{"compound": "Cu", "space_group": "Fm-3m", "system": "solute Al on the (100) surface, unreconstructed, with the step along [011], on the vicinal (9 -1 1) surface with terraces 11.4 Å wide, one Al per 7.6 Å of step, with Al in place of a top-layer Cu atom at the step's foot", "method": "GGA-PBEsol", "height relative to the unrelaxed step edge [angstrom]": -1.60, "lateral offset from the unrelaxed step edge toward the lower terrace [angstrom]": 1.38, "closest Al-Cu contact [angstrom]": 2.48}